| compound | symmetry | system | theory | remark | square-wire resistivity at 295 K and 5 nm linewidth [μΩ cm] | square-wire resistivity at 295 K and 10 nm linewidth [μΩ cm] | square-wire resistivity at 295 K and 20 nm linewidth [μΩ cm] |
|---|---|---|---|---|---|---|---|
| C14 Os2Y | - | (10-11) top surface, current along [-12-10], single crystal with fully diffuse surfaces | PBEsol + a Boltzmann size-effect model | not checked against measurements; its bulk resistivity comes from a calculation that missed its lab check; the phonons aren't converged; the lattice has imaginary phonons at 295 K in one or more functionals; the mean free path is too short for Boltzmann transport to be reliable | 110 | 97.8 | 91.9 |
| CoPtO2 | R-3m | (0001) top surface, current along [11-20], single crystal with fully diffuse surfaces | r²SCAN + a Boltzmann size-effect model | not checked against measurements; its bulk resistivity comes from a calculation that missed its lab check | 9.52 | 6.33 | 4.60 |
| orthorhombic Au2Ca | #74 | (011) top surface, current along [100], single crystal with fully diffuse surfaces | r²SCAN + a Boltzmann size-effect model | not checked against measurements; its bulk resistivity comes from a calculation that missed its lab check | 28.6 | 19.3 | 14.5 |